Computed values

Within PET-OMat-S+D3(BJ) (machine-learned potential), ZnCdGa₄Se₈ [C2] is found to have a heat of formation of -0.60 eV/atom. HfWO4 [P4/mmm] was studied in DFT (r2SCAN) (remark: doubtful: it includes the strain energy of another functional's geometry), where its heat of formation equals -2.66 eV/atom. Within WC, MgPbS2 [P4/mmm] (remark: doubtful: it includes the strain energy of another functional's geometry) is found to have a heat of formation of -0.87 eV/atom. Within DFT (PBEsol), SrCaZr₂O₆ [Fm-3m] is found to have a heat of formation of -3.25 eV/atom. InGaAl₂Sb₄ [Cm] was studied in DFT (PBEsol) (remark: doubtful: it includes the strain energy of another functional's geometry), where its heat of formation equals -0.11 eV/atom. Within DFT (PBE), HfTaNiSi₂ [I-4m2] (remark: doubtful: it includes the strain energy of another functional's geometry) is found to have a heat of formation of -0.39 eV/atom. Within DFT (PBE), Ga₂AlN₃ [I-4m2] is found to have a heat of formation of -0.77 eV/atom. Co₃Cu [C2/m] was studied in DFT (PBE), where its heat of formation equals 0.10 eV/atom. Measurements on CoFe2O4 (Fd-3m) find a formation enthalpy of -1088.7 kJ/mol, or -1.6119 eV/atom (cubic, 298 K). Within DFT (PBEsol), spinel CoFe₂O₄ (remark: doubtful) is found to have a heat of formation of -1.18 eV/atom. Within MACE-MPA-0 (machine-learned potential), GaAlAs₂ [Ima2] is found to have a heat of formation of -0.42 eV/atom. MgAl₂HfO₆ [P4/mmm] was studied in DFT (PBE), where its heat of formation equals -2.61 eV/atom. Within DFT (PBE), Al₂NP [P3m1] is found to have a heat of formation of -0.70 eV/atom. PdNi₂ZnSb₄ [P2/m] was studied in MACE-MPA-0 (machine-learned potential), where its heat of formation equals -0.24 eV/atom. Within MACE-MPA-0 (machine-learned potential), Ti2ZrMoC4 [C2/m] is found to have a heat of formation of -0.65 eV/atom. Within DFT (PBEsol), CaSiN2 [P-6m2] (remark: doubtful: it includes the strain energy of another functional's geometry) is found to have a heat of formation of 0.75 eV/atom. Within PET-OMAD-S (machine-learned potential), Hf₆NbC₄N₃ [R3m] is found to have a heat of formation of -1.33 eV/atom. Within revPBE, CuPt-ordered InGaP₂ [R3m] (remark: doubtful: it includes the strain energy of another functional's geometry) is found to have a heat of formation of -0.28 eV/atom. Within r²SCAN+rVV10, Bi₇AsSe₄ [P3m1] (remark: doubtful: it includes the strain energy of another functional's geometry) is found to have a heat of formation of -0.16 eV/atom. Within MACE-MPA-0 (machine-learned potential), PdNi₅Al₆ [C2/m] is found to have a heat of formation of -0.67 eV/atom. Rb₂Nb₄Cr₂O₁₃ [C2/m] was studied in PBE+U, where its heat of formation equals -2.74 eV/atom. Within rev-vdW-DF2, Mo₄S₅SeTe₂ [P3m1] (remark: doubtful: it includes the strain energy of another functional's geometry) is found to have a heat of formation of -0.74 eV/atom. Within DFT (LDA), PdPtSn₂ [Pmn2₁] (remark: doubtful: it includes the strain energy of another functional's geometry) is found to have a heat of formation of -0.56 eV/atom. Within DFT (PBE), Au₃Br₂I [I4/mmm] (remark: doubtful: it includes the strain energy of another functional's geometry) is found to have a heat of formation of 0.16 eV/atom. Within PET-OMAD-S (machine-learned potential), TiSnS₄ [P2/m] (remark: doubtful: it includes the strain energy of another functional's geometry) is found to have a heat of formation of -0.83 eV/atom.